Computed values

BaLiAsP6 (P21/m, #11) / r2SCAN / formation energy per atom: -0.52 eV atom⁻¹
CrBa2SbO6 (R3m, #160) / r2SCAN / formation energy per atom: -2.50 eV atom⁻¹
iron protactinium oxide FePa2O6 (Immm, #71) / r2SCAN+U / formation energy per atom: -3.41 eV atom⁻¹
MnZn3 (P4/mmm) / PBE / formation energy per atom: -0.02 eV atom⁻¹
Co2MnO4 (Fd-3m) / r2SCAN+U / formation energy per atom: -1.50 eV atom⁻¹
ordered NiSn0.25Si0.75 (Pm, #6) / r2SCAN / formation energy per atom: -0.33 eV atom⁻¹
copper scandium zirconium sulfide CuScZr2S6 (P-31m, #162) / r2SCAN / formation energy per atom: -1.64 eV atom⁻¹
intermetallic Ti4VMn6Co (R-3m, #166) / r2SCAN / formation energy per atom: -0.16 eV atom⁻¹